{"formula": "Si3N4/GaN (polar faces)", "case": "Si atom (bonded to 3 N at 1.68 to 1.73 Å and 1 Si at 2.30 Å; 2.0 Å from the defect's centre; 5.1 Å into the amorphous Si3N4 from the interface at the N face (000-1) of GaN) at an N vacancy (charge 0; spin moment 1 μB; 5.1 Å into the amorphous Si3N4 from the interface at the Ga face (0001) of GaN) in a stack", "xc": "PBEsol ΔSCF on HSE06 geometries", "remark": "atoms' shifts narrowly missed their lab check; one small model of the interface; includes a wider rearrangement of the stack; atoms move off their sites; the frozen core made Si's shifts 12% too large in test molecules", "Si 2p core-level shift in the initial-state approximation, with respect to the same atom in the absence of the defect [eV]": -0.91, "final-state (screening) contribution to the Si 2p binding energy shift relative to the same atom in the defect-free structure [eV]": -0.14}
{"formula": "interstitial N at the Σ5 (310)[001] symmetric tilt grain boundary in CsCl-type RhAl", "case": "one solute atom per 0.84 nm²", "xc": "GGA-PBEsol", "remark": "not checked against measurements", "Rice-Wang change in cleavage work per impurity atom (negative when embrittling), impurity at its minimum-energy site on either cleaved surface [eV]": -0.30}
{"formula": "dissociation of adsorbed Cp into cyclo[CCHCHCHCH]* and H* on the Al/Sc-terminated Al3Sc(111) surface", "xc": "rev-vdW-DF2", "remark": "this method missed its lab check", "activation energy from the adsorbed reactant [eV]": 1.62}
{"formula": "reaction CH3C(CH2)CHC(CH3)CH2O* → dmpd* + O* on Ru(0001)", "case": "dmpd: 2,4-dimethylpentadienyl", "xc": "rev-vdW-DF2", "remark": "this method missed its lab check", "activation energy from the adsorbed reactant [eV]": 0.71}